Compound, Case, Functional, Remark, Result
formation of one Al adatom and one surface-bound acac ligand from Al(acac) adsorbed on Mo(111), acac: acetylacetonate, harmonic transition-state theory on RPBE//rev-vdW-DF2, DFT didn't follow the whole path, "log10 of the forward rate constant in s⁻¹ (200 °C) 4.9; log10 of the forward rate constant in s⁻¹ (300 °C) 6.4; log10 of the forward rate constant in s⁻¹ (400 °C) 7.4; log10 of the backward rate constant in s⁻¹ (300 °C, per site at unit coverages) 5.5"
ligand dissociation Ru(CH₃C(CH)C(CH₂)CH₃)(CO)₃* → Ru(CO)₃* + CH₃C(CH)C(CH₂)CH₃* on the (101̄1) facet of Ru, -, harmonic transition-state theory on optB88-vdW//rev-vdW-DF2, the same calculation in rev-vdW-DF2 missed its lab check on barriers, log10 of the forward rate constant in s⁻¹ (200 °C) 9.0; log10 of the forward rate constant in s⁻¹ (300 °C) 9.5; log10 of the forward rate constant in s⁻¹ (400 °C) 9.8